Calculated properties

Within HSE, the neutral point defect V_{Tl} in Cs₂TlCl₅ (space group I4mm, no. 107) (32-atom supercell) is found to have a calculated E_LUMO − E_HOMO of 1.548 eV, a total magnetization of the cell of 1 Bohr magnetons and a maximum spin magnetic moment on a single atom of 0.337 Bohr magnetons.